Calculated properties

MgAl2Se4 (magnesium aluminum selenide) (space group R-3m) | r2SCAN+rVV10 and r2SCAN | band center of the strongest IR absorption: 284 1/cm | IR intensity of the most intense mode: 1363 km/mol | IR intensity summed over all modes: 2328 km/mol | wavenumber of the highest-lying longitudinal polar phonon: 481 1/cm
Cs2UO2Cl4 (space group C2/m) | r2SCAN+rVV10 and r2SCAN | band center of the strongest IR absorption: 906 1/cm | IR intensity of the most intense mode: 801 km/mol | IR intensity summed over all modes: 1661 km/mol | wavenumber of the highest-lying longitudinal polar phonon: 938 1/cm